Calculated properties

1. rhombohedral Zr4CN3 [R-3m]: PET-OMAD-S (machine-learned potential) cell volume per atom 12.0 Å^3/atom